PBEsol+DMFT run on Pt5Ni4Cu (P4/mmm) finished: highest long-lived on-site d-electron moment in the paramagnetic (PM) phase = 0.336 μ_B, largest instantaneous d-electron local moment = 1.064 μ_B